Calculated properties

NiPt4 in C2/m | r2SCAN meta-GGA | maximum local magnetic moment: 1.24 μ_B | μ_0M_s: 0.00 T | absolute value of the spin polarization at E_F: 0.00 % | min(E_non-FM) − E_FM: -19 meV per magnetic atom
tetragonal TaIr7 in P4/mmm, no. 123 | r2SCAN meta-GGA | V/N: 15 Å³/atom
Ba3IrO6 in P21/c | r2SCAN+rVV10 | bulk modulus K: 105 GPa
Ti4CuAu3 in P4/nmm | r2SCAN meta-GGA | modulus of rigidity: 68 GPa | Young's modulus of elasticity: 177 GPa